Calculated properties

Task: estimate the PBEsol ΔSCF on HSE06 geometries result for an O atom (bonded to 3 Al at 1.76 to 1.83 Å; 2.4 Å from the defect's centre; 3.8 Å into the amorphous Al2O3 from the interface) at an O vacancy (charge +2; 3.1 Å into the amorphous Al2O3 from the interface) in a stack of bilayer of a-ZrO2 on top of a-Al2O3 (remark: atoms' shifts narrowly missed their lab check; one small model of the interface; includes a wider rearrangement of the stack; atoms move off their sites; the defect has rebonded away from its first site).
Answer: O 1s core-level shift relative to the same atom in the defect-free structure 0.86 eV, initial-state term of ΔE_B(O 1s) relative to the same atom in the defect-free model 0.85 eV and final-state relaxation contribution to the O 1s BE shift vs. the same atom with no defect 0.01 eV

Q: What does HSE06 on r2SCAN geometries give for a Ga atom (with a share of the trapped electrons; neighbours O at 1.84, 1.91 and 1.95 Å; nearest metal In at 2.92 Å; 2.02 Å from the defect) at an O vacancy (charge 0; the missing O was bonded to 1 In and 2 Ga; nearest metals Ga at 2.0 Å, In at 2.1 Å, Ga at 2.3 Å, In at 2.4 Å and In at 3.2 Å) in amorphous In-Ga mixed oxide with a molar In-to-Ga ratio of 2:1 (remark: such values missed their lab check; a learned potential made the glass)?
A: The ⁷¹Ga quadrupole coupling constant (C_Q) is -15.4 MHz and the EFG tensor asymmetry is 0.59.

Task: estimate the DFT-r2SCAN result for interstitial F at the Σ3 (112)[1-10] symmetric tilt grain boundary in CsCl-type NiAl (1.24 solute atoms per nm²).
Answer: min. F-Al interatomic distance, d_min 1.75 Å, Q_Bader of solute F -1.04 e and expansion normal to the boundary relative to the clean boundary 0.09 Å

Task: estimate the harmonic transition-state theory on RPBE//rev-vdW-DF2 result for the reaction CH2CH* → C2H2* + H* on Al-terminated θ-CuAl2(001).
Answer: log10 of the forward rate constant in s⁻¹ at 200 °C 1.3, log10 of the forward rate constant in s⁻¹ at 300 °C 3.4, log10 of the forward rate constant in s⁻¹ at 400 °C 4.9 and log10 of the site-normalized backward rate constant in s⁻¹ at unit coverages, 300 °C 9.2

Q: What does rev-vdW-DF2 with HSE06 band edges give for a Pd interstitial (Pd_i) in wurtzite AlN (P63mc) (with the pure elements as reservoirs) (remark: a lower state may be missing; not checked against measurements)?
A: The defect formation enthalpy with the Fermi energy at midgap is 6.91 eV and the most stable charge state with the Fermi level at midgap is 0.00 e.

Task: estimate the RPBE-D3//r2SCAN+rVV10 result for HBr adsorbed at the bare (10-10) facet of GaN (coverage 1.01 per nm², intact) (remark: not checked against measurements; at best metastable, as a reacted form is lower in r2SCAN+rVV10).
Answer: E_ad (negative values indicate attraction to the surface) -0.54 eV

Q: What does ωB97X-D3(BJ) give for gaseous Ti(NH2)2(NMe2)2 (name: diamidobis(dimethylamido)titanium)?
A: The zero-point energy is 5.829 eV.

Task: estimate the ωB97X-D3(BJ) result for gaseous Rh(acac)3 (acac: acetylacetonate).
Answer: dipole moment μ 0.01 D

Q: What does DFT-PBEsol give for AlN, layered hexagonal, buckling suppressed by constraint, Gd dopant on 41.7% of cation sites (stress-free, one quasi-random Al28Gd20N48 cell) (remark: not checked against measurements)?
A: The lattice constant a is 3.611 Å and the c-axis lattice parameter is 4.681 Å.

Task: estimate the ωB97M-V//ωB97X-D3(BJ) result for the gas-phase reaction SiCl(CH3)3 + Si(NH2)3 → Si(CH3)3 + SiCl(NH2)3 (second reactant: a molecular model of a K centre, which is a threefold Si with an unpaired electron; surface modeled: silicon nitride) (remark: not checked against measurements).
Answer: ΔH_rxn at 298 K -6.0 kJ/mol, Gibbs free energy of reaction at 100 °C and 1 bar -4.9 kJ/mol, Gibbs free energy of reaction at 200 °C and 1 bar -4.6 kJ/mol, Gibbs free energy of reaction at 300 °C and 1 bar -4.4 kJ/mol and Gibbs free energy of reaction at 400 °C and 1 bar -4.2 kJ/mol

Task: estimate the B2GP-PLYP-D3(BJ)//ωB97X-D3(BJ) result for the gas-phase dissociative electron attachment e⁻ + BMe2(OMe) → BMe2 + OCH3⁻ (remark: not checked against measurements).
Answer: minimum energy thermochemically required for the reaction at 0 K 4.31 eV

Q: What does RPBE//r2SCAN+rVV10 give for the reaction Si3H8(g) → Si3H7* + H* (dissociative adsorption) at two bonded surface atoms (bare Si and bare Si) on otherwise hydrogen-terminated Si(110) surface (1.25 nm² cell) (remark: r2SCAN+rVV10 missed its lab check on barriers)?
A: The transition-state energy above the adsorbed reactants is 0.36 eV, the ΔE‡ relative to separated reactants is 0.60 eV, the reverse barrier is 2.07 eV and the maximum cumulative rise in energy from any state to a later one on the reaction profile, net of any dips is 0.60 eV.

Task: estimate the r2SCAN+rVV10 result for Si2Cl6 adsorbed on hydroxylated hexagonal La2O3(0001), with 10.0 OH per nm² (coverage 0.83 per nm², intact) (remark: not checked against measurements; one of several forms of this termination; the surface is metastable, as it has a lower form; at best metastable, as a reacted form is lower in r2SCAN+rVV10; a bond of the surface opens).
Answer: E_ad (negative values indicate attraction to the surface) -2.65 eV

Task: estimate the transition-state theory on rev-vdW-DF2//r2SCAN+rVV10 result for bis(ethylcyclopentadienyl)ruthenium adsorbed on a full inhibitor layer of butanal (bound by butanal → C4H7O* + ½ H2; 6.1 per nm²), less one molecule per cell, on bare Co(0001) (1.47 nm² cell, gas at 10 Pa) (remark: not checked against measurements; the reference layer relaxed to a lower form; with estimated vibrations).
Answer: log₁₀ of the equilibrium fractional surface coverage of the undissociated molecule at 250 °C, reactions excluded -11.2

Q: What does r2SCAN+rVV10 give for the reaction O-H* + Sn(tBu)(NMe2)3 → O-Sn(tBu)(NMe2)2* + HNMe2 (first ligand exchange) on α-cristobalite SiO2(101) with 4.9 single Si-OH groups per nm² (1.63 nm² cell) (remark: not checked against measurements)?
A: The ΔE_ads before reaction (negative if bound) is -1.42 eV, the reaction energy from separated reactants to separated products is -1.57 eV, the reaction energy at the most stable site found, from separated reactants to separated products is -1.72 eV, the energy of the adsorbed products relative to the separated reactants, before desorption is -2.01 eV and the product desorption energy is 0.44 eV.

Task: estimate the DFT-HSE06 result for a B-for-C substitution paired with a H interstitial (B_C–H_i) in 3C-SiC (F-43m) (in its lowest form at each charge) (remark: not checked against measurements).
Answer: lowest principal value of the elastic dipole tensor for q = +1, E_F = E_VBM (positive = expansive) 3.9 eV, second-largest principal value of the elastic dipole tensor P_ij at q = +1 with the Fermi level at the valence band edge (positive sign for expansion) 8.3 eV and elastic dipole tensor, max. principal value (q = +1, E_F at VBM, > 0 for expansion) 14.1 eV

Q: What does PW6B95-D3(BJ)//ωB97X-D3(BJ) give for the abstraction reaction HfI4 + H → HfI3 + HI in the gas phase (remark: the same calculation in ωB97M-V missed its lab check on transition metals' reaction enthalpies; strong spin-orbit coupling is left out)?
A: The ΔH_rxn at 298 K is 59.3 kJ/mol.

Task: estimate the PBEsol on r2SCAN+rVV10 geometries result for Pmn21-HfO2 (polar orthorhombic) as a freestanding (110) slab 8 cation layers thick (indexed on a 3.4 × 5.1 × 3.8 Å cell, bare) (remark: not checked against measurements).
Answer: E_surf (mean of both faces) 1.33 J m-2, total energy relative to the bulk m-phase (P21/c) 358.0 meV per cation, energy of the parent bulk crystal relative to the bulk monoclinic (P21/c) phase 115.1 meV per cation and size of the vacuum-level shift from one face to the other 0.01 eV

Task: estimate the HSE06 on r2SCAN+rVV10 geometries result for antipolar orthorhombic (Pbca) ZrO2 with Gd on 6.25% of the cation sites and compensating vacancies on 1.56% of the O sites (clamped to the polar phase's (001) plane at -2% biaxial strain, in its own lowest orientation, one quasi-random Zr30Gd2O63 cell) (remark: not checked against measurements; 4f levels left out).
Answer: calculated energy band gap (counting any defect levels) 4.95 eV

Task: estimate the RPBE on r2SCAN geometries result for the recoil ejection of Mo from the surface of Mo(110), with half a layer of O in threefold hollows (2×1) (kick along the outward normal to the Mo atom, which has 10 Mo-Mo and 1 Mo-O bonds to the surface and lies 1.20 Å below the highest atom, 1.12 nm² cell at 0 K) (remark: the same calculation in r2SCAN missed its lab check on differences between elements' cohesive energies).
Answer: unrelaxed binding energy of Mo (cost of removal as a neutral atom, all atoms fixed) 7.25 eV

Q: What does optB88-vdW on rev-vdW-DF2 geometries give for an ordered monolayer of the thiol C6H5F9S (R-SH → RS* + H*, R = 1H,1H,2H,2H-perfluorohexyl, H* on a surface anion) on bare Cu2O(111) surface (1.61 molecules per nm², 1 per cell) (remark: not checked against measurements; a non-stoichiometric surface may be more stable; includes a rearrangement of the surface)?
A: The reaction energy per molecule relative to the uncoated surface and gas-phase molecules (negative = favorable) is -2.77 eV.

Task: estimate the r2SCAN + transition-state theory result for H_i defect in amorphous In-Ga-Zn oxide, cation ratio In:Ga:Zn = 1:1:2 (162-atom sample no. 6) (remark: a learned potential made the glass; the activation energy is too high, to judge by measurements).
Answer: activation energy for defect diffusion (charge +1, 100–400 °C) 1.18 eV and Arrhenius pre-exponential of the diffusivity as log10(D_0 in cm²/s), q = +1, T = 100–400 °C -1.9

Task: estimate the ωB97M-V//r2SCAN+rVV10 result for the reaction Al(CH3CN)* + 3 F* → Al vacancy + AlF3(CH3CN)(g) at a top Al atom (originally bonded to 5 F) on alpha-AlF3 (01-12), 5-fold coordinated site (1.92 nm² cell) (remark: not checked against measurements).
Answer: desorption energy (E_des) of the etch product 5.98 eV

Task: estimate the r2SCAN-D4//PBE0-D3(BJ) result for the gas-phase reaction PdCl2(tmeda) → PdCl(tmeda) + Cl (tmeda: tetramethylethylenediamine) (remark: not checked against measurements).
Answer: BDE at 298 K 348.3 kJ/mol